Relaxed structures from a DFT study of these cases:
- perovskite CaTiO3 with 2 K for Ca and 2 Nb for Ti in 8 formula units; one quasi-random cell, stress-free
- perovskite KNbO3; stress-free

They can include metastable forms, forms that only their symmetry keeps from distorting, and reference structures, such as a clean host or a free molecule. Many lattices were held, and may come from another functional. Learned potentials proposed many of the starting structures, and made any amorphous part.

A crystal, started in the perovskite structure (Ca3KNbTi3O12), loosely relaxed in PBEsol with the lattice free:
{"group": "Cc", "cell": {"a": 10.898, "b": 10.885, "c": 7.763, "beta": 90.19}, "sites": [["Ca", "4a", 0.2487, 0.239, 0.5437], ["Ca", "4a", 0.2506, 0.238, 0.9956], ["Ca", "4a", 0.4877, 0.0027, 0.4817], ["K", "4a", 0.0063, 0.0011, 0.0069], ["Nb", "4a", 0.2516, 0.4968, 0.2537], ["O", "4a", 0.0376, 0.2663, 0.489], ["O", "4a", 0.1085, 0.394, 0.1928], ["O", "4a", 0.125, 0.1234, 0.7615], ["O", "4a", 0.137, 0.3654, 0.7945], ["O", "4a", 0.1428, 0.1413, 0.2162], ["O", "4a", 0.2453, 0.4536, 0.492], ["O", "4a", 0.2614, 0.0271, 0.4917], ["O", "4a", 0.3614, 0.3597, 0.1969], ["O", "4a", 0.3674, 0.136, 0.7773], ["O", "4a", 0.3816, 0.3803, 0.7719], ["O", "4a", 0.395, 0.1068, 0.2101], ["O", "4a", 0.4637, 0.2465, 0.4881], ["Ti", "4a", 0.0046, 0.2543, 0.2596], ["Ti", "4a", 0.248, 0.0052, 0.2548], ["Ti", "4a", 0.4959, 0.2478, 0.2586]]}

A crystal, started in the perovskite structure (Ca3KNbTi3O12), relaxed in PBEsol with the lattice free:
{"group": "Cc", "cell": {"a": 10.89, "b": 10.88, "c": 7.8, "beta": 90.05}, "sites": [["Ca", "4a", 0.2527, 0.2387, 0.0126], ["Ca", "4a", 0.2549, 0.2396, 0.5515], ["Ca", "4a", 0.4929, 0.0002, 0.0278], ["K", "4a", 0.0099, 0.0006, 0.4963], ["Nb", "4a", 0.254, 0.496, 0.2627], ["O", "4a", 0.0422, 0.2657, 0.495], ["O", "4a", 0.1102, 0.3942, 0.7884], ["O", "4a", 0.1268, 0.1238, 0.2241], ["O", "4a", 0.1344, 0.3699, 0.186], ["O", "4a", 0.1448, 0.1424, 0.7765], ["O", "4a", 0.2486, 0.454, 0.4991], ["O", "4a", 0.2632, 0.0292, 0.4981], ["O", "4a", 0.3611, 0.3585, 0.7863], ["O", "4a", 0.3726, 0.1316, 0.2052], ["O", "4a", 0.3818, 0.3783, 0.2106], ["O", "4a", 0.3943, 0.1103, 0.7747], ["O", "4a", 0.4663, 0.2472, 0.495], ["Ti", "4a", 0.0098, 0.2551, 0.2681], ["Ti", "4a", 0.2529, 0.0063, 0.2657], ["Ti", "4a", 0.4996, 0.2474, 0.2688]]}

A crystal, started in the perovskite structure (Ca3KNbTi3O12), relaxed in r2SCAN+rVV10 with the lattice free:
{"group": "Cc", "cell": {"a": 10.906, "b": 10.898, "c": 7.79, "beta": 90.03}, "sites": [["Ca", "4a", 0.2531, 0.2384, 0.0112], ["Ca", "4a", 0.2548, 0.2388, 0.5464], ["Ca", "4a", 0.4935, 0.0006, 0.0266], ["K", "4a", 0.01, 0.0004, 0.4964], ["Nb", "4a", 0.2542, 0.4961, 0.2624], ["O", "4a", 0.041, 0.2663, 0.4955], ["O", "4a", 0.1105, 0.3939, 0.7897], ["O", "4a", 0.1269, 0.1239, 0.2265], ["O", "4a", 0.1345, 0.3698, 0.1874], ["O", "4a", 0.1446, 0.1421, 0.7751], ["O", "4a", 0.2481, 0.4538, 0.4993], ["O", "4a", 0.263, 0.0271, 0.4987], ["O", "4a", 0.3612, 0.3587, 0.7866], ["O", "4a", 0.3723, 0.132, 0.2087], ["O", "4a", 0.3817, 0.3785, 0.2112], ["O", "4a", 0.3939, 0.1106, 0.7743], ["O", "4a", 0.4673, 0.2483, 0.4957], ["Ti", "4a", 0.0095, 0.2548, 0.2674], ["Ti", "4a", 0.2528, 0.0057, 0.2649], ["Ti", "4a", 0.5, 0.2476, 0.2685]]}

A crystal, started in the perovskite structure (Ca3KNbTi3O12), relaxed in LDA with the lattice free:
{"group": "Cc", "cell": {"a": 10.794, "b": 10.792, "c": 7.679, "beta": 90.03}, "sites": [["Ca", "4a", 0.2529, 0.2385, 0.0118], ["Ca", "4a", 0.2551, 0.2386, 0.5474], ["Ca", "4a", 0.4929, 0.0012, 0.0277], ["K", "4a", 0.0101, 0.0002, 0.4941], ["Nb", "4a", 0.2538, 0.4966, 0.2597], ["O", "4a", 0.0426, 0.2669, 0.4975], ["O", "4a", 0.1085, 0.3957, 0.7918], ["O", "4a", 0.1259, 0.1233, 0.2251], ["O", "4a", 0.1349, 0.3693, 0.1844], ["O", "4a", 0.146, 0.1433, 0.7767], ["O", "4a", 0.2486, 0.4519, 0.5002], ["O", "4a", 0.2631, 0.0284, 0.5005], ["O", "4a", 0.3602, 0.3566, 0.7887], ["O", "4a", 0.3714, 0.1329, 0.2069], ["O", "4a", 0.3831, 0.379, 0.2094], ["O", "4a", 0.3955, 0.1085, 0.776], ["O", "4a", 0.4661, 0.2487, 0.4975], ["Ti", "4a", 0.0001, 0.2525, 0.767], ["Ti", "4a", 0.0091, 0.2548, 0.2662], ["Ti", "4a", 0.253, 0.0054, 0.2638]]}
